Simulation summary

With r2SCAN+D3(BJ), we obtain for PF5 (space group P63/mmc) (at 1.5 GPa) a lowest ω_opt(Γ) (< 0 if imaginary) of 49.22 cm⁻¹.
With rigid-ion Morse (force field), we obtain for Mg2Zn2SnGeO8 (space group C2/m) a lowest ω_opt(Γ) (< 0 if imaginary) of 145.3 cm⁻¹.
Calculations on trigonal MoV3S5Se3 (space group P3m1) with rVV10 yield a lowest ω_opt(Γ) (< 0 if imaginary) of 16.90 cm⁻¹.
With DFT-PBEsol, we obtain for orthorhombic Ag2Pt5Pd (space group Immm) a lowest ω_opt(Γ) (< 0 if imaginary) of 80.12 cm⁻¹.
Calculations on hexagonal AlLaSi (space group P-6m2) (on the lattice of LaAlGe) with hybrid DFT (HSE06) yield a lowest ω_opt(Γ) (< 0 if imaginary) of 85.88 cm⁻¹.
Calculations on rock-salt hafnium(IV) carbide (+3% biaxial strain in the (111) plane, other dimensions held) with HISS+SOC yield a lowest ω_opt(Γ) (< 0 if imaginary) of 340.7 cm⁻¹.
With SevenNet-0 (machine-learned potential), we obtain for monoclinic W2InScN6 (space group Pm) (-3% biaxial strain in the (100) plane) a lowest ω_opt(Γ) (< 0 if imaginary) of 44.51 cm⁻¹.
With DFT (r2SCAN), we obtain for tetragonal K2TeCl4I2 (space group I4/mmm) (at 4.5 GPa) a lowest ω_opt(Γ) (< 0 if imaginary) of -73.66 cm⁻¹, a direction-averaged optical dielectric constant of 4.599, a directionally averaged long-wavelength refractive index of 2.145 and a double refraction (n_e − n_o) of 0.373.